Simulation summary

DFT-r2SCAN run on N on O's site in amorphous InGaZnO4 of low density (4.75 g/cm³), Fermi level at the conduction band minimum, against ½N2 and ½O2 (remark: a learned potential made the glass; not checked against measurements, and a related check on crystals missed; a single hole may be bound too weakly) finished: standard deviation of the site-dependent formation energy for the charge state q = 0 = 0.18 eV